{"compound": "a-InGaZnO4 (low density, 4.75 g/cc)", "system": "O atom (bonded to 1 In, 1 Ga and 1 Zn at 1.81 to 2.05 Å), defect-free, quenched sample 1", "method": "r2SCAN with semicore states", "remark": "such values missed their lab check; a learned potential made the glass; the sign means little, as η is near 1", "nuclear quadrupole coupling constant C_Q of ¹⁷O [MHz]": -4.98}